{"compound": "P-4m2 phase of Si3Ge with antimony substituted for 1.56% of its germanium atoms (1.9×10²⁰ dopants per cm³)", "system": "ordered alloy phase, periodic dopants in the neutral charge state, undoped r2SCAN lattice vectors, spin-orbit effects omitted", "method": "LAK on r2SCAN geometries", "remark": "not checked against measurements", "number of free electrons per dopant": 1}
{"compound": "gas-phase reaction SnH3(hmds) + e⁻ → SnH3 + hmds⁻", "system": "hmds: bis(trimethylsilyl)amido", "method": "r2SCAN-D4//ωB97X-D3(BJ)", "remark": "not checked against measurements", "thermochemical threshold energy at 0 K [eV]": 0.66}
{"compound": "free monolayer of h-BN", "system": "recoil ejection of N from the surface, kick 25° from the outward normal at a random open azimuth to the N atom, which has 3 N-B bonds to the surface and is outermost, 4.06 nm² cell at 0 K", "method": "r2SCAN molecular dynamics", "threshold recoil energy [eV]": 20.2, "ratio of the threshold recoil energy to the frozen-atom removal energy": 1.53}
{"compound": "diffusion of the interstitial O along the Σ7 (321)[-111] symmetric tilt grain boundary in CsCl-type RuAl", "method": "RPBE", "remark": "not checked against measurements", "segregation energy from the same defect in bulk RuAl (negative if bound) [eV]": -1.04}
{"compound": "4H-SiC", "space_group": "P63mc", "system": "Sc on Si's site next to vanadium (V, which isn't a vacancy) on Si's site, 4H polytype, charge +1, spin 1/2, on the quasi-cubic site of Si and the quasi-cubic site of Si, about C1 symmetry, nucleus: Si with 4 C at 1.86 to 1.88 Å, 1.86 Å from the atom with the most spin, mean of 2 alike", "method": "PBEsol on HSE06 geometries", "net spin on the atom (in its Voronoi cell) [electrons]": 0.007}
{"compound": "BCl3(g) + Si(CH3)3(N(CH3)2)(g) → BCl2N(CH3)2(g) + SiCl(CH3)3(g)", "method": "ωB97M-V//ωB97X-D3(BJ)", "remark": "not checked against measurements", "activation enthalpy at 298 K (from separated reactants, singlet path) [kJ/mol]": -4.6}
{"compound": "hexagonal gallium mononitride", "system": "Sn_Ga-Cd_Ga, charge 0, atom: N with 2 Ga at 1.91 Å, 1 Sn at 2.01 Å and 1 Cd at 2.21 Å, 2.0 Å from the defect", "method": "HSE06 ΔSCF on r2SCAN geometries", "remark": "such values missed their lab check", "core-level N 1s binding-energy shift (relative to the perfect crystal) [eV]": -0.20}
{"compound": "Ir(111), with a quarter layer of O in fcc hollows (2×2)", "system": "reacted Cr(CO)6 (split into C4CrO4 (on Ir), CO2 (with O from the slab, with no bond to the surface) and CO (on Ir)), coverage 0.98 per nm²", "method": "r2SCAN on r2SCAN+rVV10 geometries", "remark": "other products may be lower", "work function with the adsorbate [eV]": 5.79}